DFT results

* the reaction Ta(CH3C(CH2)(CH3)N)* → Ta* + CH3C(CH2)(CH3)N* on N-terminated ε-TaN(10-11): RPBE//rev-vdW-DF2 (remark: this method puts whole depositions too far uphill) surface reaction energy ΔE, each adsorbate in its own cell 0.80 eV
* amorphous WO3 with 4.1 OH per nm² (a model of tungsten's native oxide), reaction Hf(NMe2)4 → HfC8H24N4(H2)* (in which the surface's O-H bond parts, with what it took from the surface in brackets; Hf(NMe2)4 = tetrakis(dimethylamido)hafnium) at a full inhibitor layer of (dimethylamino)trimethylsilane (bound by SiMe3(NMe2) + H* → SiC3H9* + C2H7N; 2.7 per nm²), 1.46 nm² cell, gas at 10 Pa: transition-state theory on HSE06-D3(BJ)//r2SCAN+rVV10 (remark: not checked against measurements; a higher saddle may lie on the way; from a constrained structure, not a true saddle; one patch of a glass that a learned potential made; with estimated vibrations) log10 of the surface reaction rate constant relative to the adsorbed state, k in s⁻¹, T = 250 °C -21.2
* SiF2 on the Si-terminated (10-12) surface of NbSi2: detailed balance with unit sticking on RPBE//rev-vdW-DF2 (remark: the same calculation in rev-vdW-DF2 missed its lab check on binding energies) log10 k_des(200 °C) in s⁻¹ 2.6, log10 k_des(300 °C) in s⁻¹ 5.0, log10 k_des(400 °C) in s⁻¹ 6.6
* Ag [Fm-3m], substitutional Ta solute on the Ag site at a coherent (111) twin boundary: PBEsol on r2SCAN geometries (remark: not checked against measurements) E_seg at the site nearest the fault plane, negative for binding 0.071 eV, minimum segregation energy among sites near the fault, negative if attractive 0.013 eV
* Si2N• center near the Si4O5N2/Si(001) interface, 3.7 Å into the amorphous Si4O5N2 from interface 2, total charge 0, reaction: N-H + H′2 → N-H′ + HH′: r2SCAN+rVV10 (remark: one path at one site in one model; not checked against measurements) initial-state energy relative to the isolated neutral passivated site and gas-phase H2 -0.13 eV, transition-state energy relative to the isolated neutral passivated site and gas-phase H2 3.13 eV, product-state energy referenced to the isolated neutral passivated defect and gaseous H2 0.00 eV
* reconstructed, F-bearing fluorinated monoclinic HfO2(-111) after substitution of F for O (3.1 O sites per nm², 2 F per site), reaction O(surface) + F2(g) → 2 F(surface) + 1/2 O2(g), 1.31 nm² slab cell: RPBE//r2SCAN+rVV10 (remark: not checked against measurements; a rebuilt layer, which a real surface needn't reach) average reaction energy from zero to this coverage -4.07 eV
* RuH2(PF3)* → RuH2* + PF3* on Ru/Si-terminated RuSi(110) with the CsCl structure: harmonic transition-state theory on r2SCAN+rVV10//rev-vdW-DF2 (remark: the same calculation in rev-vdW-DF2 missed its lab check on barriers; no saddle was found on the path) lg(k_fwd/s⁻¹) at 200 °C 6.5, lg(k_fwd/s⁻¹) at 300 °C 7.8, lg(k_fwd/s⁻¹) at 400 °C 8.7, log10 of the reverse rate constant in s⁻¹ at 300 °C, per site at unit coverages 9.3
* Si(OH)3–OSi(OH)F2 in an aqueous environment, reactant, before attack at the bond written as a dash: B3LYP-D4/C-PCM r(Si–O_leaving) 1.635 angstrom
* ordered Hf0.5Zr0.5O2 [Pc], Al substitutional on Hf (Al_Hf), polar orthorhombic phase, Hf and Zr in alternate (001) planes, charge +1, spin 1, about C1 symmetry, nucleus: O with 1 Al at 1.94 Å, 1 Zr at 2.41 Å and 1 Hf at 2.57 Å, with the most spin: r2SCAN on HSE06 geometries (remark: a lower, rearranged state exists; in a test radical the isotropic part was over 25% off the all-electron value) Fermi contact hyperfine coupling a_iso of ¹⁷O -52.8 MHz, ¹⁷O axial hyperfine parameter b with A∥ = a + 2b -60.2 MHz
* wurtzite Al0.67Sc0.33N with 6.25% Mg on the cation sublattice compensated by V_N on 2.08% of N sites, zero pressure, one Al29Sc16Mg3N47 SQS: DFT-HSE06 (remark: not checked against measurements) cell parameter a 3.291 angstrom, lattice constant c 4.983 angstrom
* BN [F-43m], fully relaxed (111)[11-2] shear deformation: DFT-r2SCAN Cauchy shear stress at 21% shear strain 55.1 GPa, Cauchy shear stress at 24.5% shear strain 60.2 GPa, Cauchy shear stress at 28% shear strain 64.3 GPa, Cauchy shear stress at 30.6% shear strain 66.9 GPa, Cauchy shear stress at 31.5% shear strain 67.1 GPa, Cauchy shear stress at 32.4% shear strain 66.3 GPa
* hexagonal La2O3, vacant O site (Va_O), O site type: 6 × La at mean 2.73 Å, spin polarization 0 μB at q = +2 and 1 μB at q = +1, metastable minimum used for q = +2: DD-r2SCAN + one-dimensional multiphonon theory with HSE06 coupling (remark: from an extrapolated curve; other routes probably dominate; depends on where the coupling is taken; such values missed their lab check badly, and real capture can be far faster) electron capture cross section by direct multiphonon emission at room temperature for the defect in charge state +2 4.7e-20 cm²
* gas-phase ion-pair formation e⁻ + PCl2(NEtMe) → PCl2⁻ + NEtMe⁺ (rearranged) + e⁻: B2GP-PLYP-D3(BJ)//ωB97X-D3(BJ) (remark: not checked against measurements) E_th (thermochemical, 0 K) 6.72 eV
* one Ni atom on suspended single-layer 1H-MoTe2 with one O substituting for Te on the upper side: r2SCAN+rVV10 (remark: not checked against measurements) permeation barrier through the sheet from the upper side, relative to the adsorption site where the atom lands 0.60 eV, crossing barrier from the lower face to the upper face, with the landed adatom as initial state 0.83 eV
* an O vacancy holding one H in amorphous In-Ga oxide (In:Ga = 2:1), Fermi level at the conduction band minimum, against ½O2 and ½H2: DFT-HSE06 (remark: a learned potential made the glass; not checked against measurements) site-to-site standard deviation of the formation energy in charge state +1 0.36 eV
* bare IrO2(110) surface, surface O atom (bonded to 3 Ir; 2.4 Å below the surface's top heavy atom; one of 6 alike): r2SCAN ΔSCF on r2SCAN+rVV10 geometries (remark: its lab check passed, but had no case like this; the thin slab distorts) O 1s core-level binding energy relative to E_F (calibrated against one experimental peak) 529.68 eV, E_B(O 1s) − E_B(substrate O 1s) -0.40 eV, initial-state component of the O 1s binding energy shift with respect to the substrate line -0.31 eV, final-state component of the O 1s CLS (referenced to the substrate line) -0.09 eV